Simulation summary

According to r²SCAN, Sc diffusion along the coincidence interface of Ru(0001) with Ti-terminated TiN(111) (matched at 16:13 surface cells, rotated by 13.9°, TiN strained by 0.3% and 0.3%) (remark: this method missed its lab check; an idealized interface) has an activation energy for migration of the Sc–vacancy pair on Ru sites along [2-1-10] of 2.60 eV and an activation energy for migration of the Sc–vacancy pair on Ru sites along [01-10] of 2.60 eV.